{"formula": "SbAsS3", "sg": "Pnma", "case": "interstitial Na", "xc": "r2SCAN+rVV10, against HSE06's band edges", "donor ionization energy [eV]": 0.57, "E_A − E_V [eV]": 1.33, "min(E_T − E_V, E_C − E_T) for the deepest defect level [eV]": 0.57}
{"formula": "mercury zinc sulfide Hg3ZnS4", "sg": "P-43m, cubic", "case": "Li_i defect", "xc": "a hydrogen-like model (on r2SCAN+rVV10's band mass)", "remark": "a hydrogen-like estimate", "donor ionization energy [eV]": 0.00, "min(E_T − E_V, E_C − E_T) for the deepest defect level [eV]": 0.00}
{"formula": "Ga3Sr3SbSi2O14", "sg": "P321, trigonal", "case": "P_i defect", "xc": "r2SCAN, against HSE06's band edges", "donor ionization energy [eV]": 1.96, "E_A − E_V [eV]": 3.55, "min(E_T − E_V, E_C − E_T) for the deepest defect level [eV]": 2.24}
{"formula": "HfGeO4", "sg": "I4_1/a, tetragonal", "case": "vanadium-on-Hf substitution", "xc": "r2SCAN, against HSE06's band edges", "donor ionization energy [eV]": 4.42, "E_A − E_V [eV]": 2.79, "min(E_T − E_V, E_C − E_T) for the deepest defect level [eV]": 2.79, "defect emission peak energy [eV]": 2.59, "classical capture barrier [eV]": 1.99}